DFT results

crystal & symmetry & case & theory & remark & result \\
\hline
NbOI2-type TaOFCl monolayer, Cl/F bridge-ordered, metals dimerized across Cl & - & PE phase, fixed FE cell & LDA & not checked against measurements; it has no polar well & energy relative to the polar form 0.0 meV per 8-atom cell \\
anatase TiO2 & I41/amd & Y on Ti's site next to Y on Ti's site, charge -1, spin 1/2, about C1 symmetry, nucleus: O with 3 Ti at 1.91 to 1.99 Å, 2.6 Å from the atom with the most spin & DD-PBE0 on HSE06 geometries & - & isotropic ¹⁷O hyperfine coupling a -12.2 MHz; axial ¹⁷O hyperfine coupling b (A∥ = a + 2b) -9.00 MHz; net spin on the atom (in its Voronoi cell) 0.052 electrons \\
fluorinated (-111) surface of monoclinic ZrO2 with 18.0 F atoms per nm² & - & reaction Zr* + 4 F* + 2 PMe3(g) → Zr vacancy + ZrF4(PMe3)2(g) at a top Zr atom (originally bonded to 6 F; already out on the surface, 6.4 Å from its lattice site), restructured surface, 1.33 nm² supercell & ωB97M-V//r2SCAN+rVV10 & not checked against measurements; the surface has many rebuilt forms, and lower ones may exist; the surface is metastable, as it has a lower form & overall reaction energy per atom removed 0.96 eV \\
reaction Rh(CH2CHCHCH2)(Cp)* → Rh(CH2CHCHCH2)* + (Cp)* on Rh(211) precovered with 7.3 CO per nm² & - & supercell area of 1.78 nm² & rev-vdW-DF2 & this method missed its lab check on clean surfaces' barriers; DFT didn't follow the whole path & activation barrier from the adsorbed reactant 1.77 eV; energy of the transition state relative to the gas-phase reactant -1.34 eV \\
one Ga atom on a free-standing 1H-MoTe2 sheet with an O impurity on one Te site of the upper surface & - & - & r2SCAN+rVV10 & this method missed its lab check & binding energy (at its deepest site, against the free atom, positive if bound) 2.18 eV; energy relative to the free atom (at the transition state for passing through) 0.34 eV; energy relative to bulk Ga (at its deepest site) 0.85 eV; energy relative to bulk Ga (at the transition state for passing through) 3.37 eV; energy relative to an adatom on the pristine sheet (at its deepest site) -0.79 eV; energy relative to an adatom on the pristine sheet (at the transition state for passing through) 1.72 eV \\
surface-hydroxylated m-HfO2(-111) (2.3 OH_t and 2.3 OH_br per nm²) & - & Hf atom (bonded to 4 O, and to 2 O of the surface) of intact adsorbed Hf(OtBu)4, θ = 0.57 nm⁻² & HSE06 ΔSCF on r2SCAN+rVV10 geometries & its lab check passed, but had no case like this; less sure for a transition metal in a compound & core-level Hf 4f7/2 binding-energy shift (relative to the substrate's own line) 0.08 eV \\
C & Fd-3m & Be_C–Sn_C complex, charge -1, spin 1/2, about C3v symmetry, nucleus: Sn with 6 C at 1.93 to 2.46 Å and 1 Be at 1.96 Å, part of the defect, 1.96 Å from the atom with the most spin & HSE06 & - & net spin on the atom (in its Voronoi cell) 0.210 electrons; net s spin on the atom (in its PAW sphere) 0.130 electrons; net p spin on the atom (in its PAW sphere) 0.203 electrons; net f spin on the atom (in its PAW sphere) 0.002 electrons \\
combined attack of H3PO4(aq) and H3O⁺(aq) that cleaves the Si–N bond in silicon nitride modeled as the cluster Si(NH2)2(OH)-N(SiH3)2 & - & explicit solvation by 3 extra waters, 1 molar etchant in preassociated form, associative channel & ωB97M-V/C-PCM//B3LYP-D4 & this method missed its lab check; the change with temperature is unreliable; probably overstates the barrier, as another protonated group would leave first; ωB97M-V's Si-N barriers are far below those from measured etch rates & log10 of the Eyring rate per bond in s⁻¹ (80 °C, 1 mol/L of preassociated etchant) 6.4; log10 of the Eyring rate per bond in s⁻¹ (160 °C, 1 mol/L of preassociated etchant) 7.5 \\
Al(CH3)3 adsorbed on Al-terminated γ-TiAl(110) precovered with 3.7 CH3CH(CH3)O per nm² & - & supercell area of 1.37 nm² & rev-vdW-DF2 & this method missed its lab check on clean surfaces; an adsorbed state may be short-lived; it may split as it lands; the search may have missed a lower arrangement of the layer; it binds differently on the clean surface & change in adsorption energy from the clean surface (positive if weaker) 0.61 eV \\
GaN & - & Mn_Ga–V_N complex, total spin moment of 5 μB in the 0 charge state and 4 μB in the -1 charge state & HISS & such values missed their lab check & vertical photoionization energy (electron release from charge -1) 1.23 eV; vertical emission energy if radiative (hole capture at charge -1) 2.82 eV \\
Zr & P63/mmc & Mn dissolved & r2SCAN & this method missed its lab check & equilibrium activation energy of diffusion as an interstitial, from its most stable site 1.80 eV \\
bare AlN(10-10) & - & ordered monolayer of the thiol C12H23F3S (R-SH → RS* + H*, R = 12,12,12-trifluorododecyl, H* on a surface anion), 4.32 molecules per nm², 2 per cell & r2SCAN+rVV10 on rev-vdW-DF2 geometries & this kind of calculation missed its lab check; such changes were mostly too negative & change in work function on coating (the step in the vacuum level, with no band bending) 1.46 eV \\
luzonite Ga0.75Al0.25As & P-43m & P_Al defect, ordered phase of the alloy & r2SCAN with HSE06 band edges & - & highest stable charge 2 e \\
interstitial V in amorphous Ta50Si20N30 & - & relaxed from the largest voids, site-averaged & PBEsol on r2SCAN geometries & the same calculation in r2SCAN missed its lab check; a learned potential made the glass; single hops understate the barrier to diffusion & barrier of the easiest single hop 1.68 eV \\
HfO2/SiO2 on Si0.5Ge0.5(001) strained to Si & - & Hf atom (bonded to 8 O at 2.08 to 2.46 Å; 2.1 Å into the amorphous HfO2 from the SiO2/HfO2 interface nearest the channel's upper face) in a stack & HSE06 & one small model of the interface; the alloy is an ordered stand-in & intrinsic-atomic-orbital (IAO) charge of Hf (ground state) 1.53 e \\
amorphous phase of In-Ga-Zn-O with 3:2:1 cation stoichiometry & - & Ga atom (neighbours O at 1.82, 1.82 and 1.86 Å; H at 1.58 Å; nearest metal In at 2.90 Å; 1.58 Å from the defect) at an O vacancy holding two H (charge 0; as two H on metals; the missing O was bonded to 2 In and 1 Ga; nearest metals Ga at 2.0 Å, In at 2.0 Å, In at 2.2 Å, Ga at 3.2 Å and Ga at 3.4 Å) & HSE06 ΔSCF on r2SCAN geometries & not checked against measurements; a learned potential made the glass & core-level Ga 2p binding-energy shift (relative to its element's mean in the defect-free film) -0.06 eV \\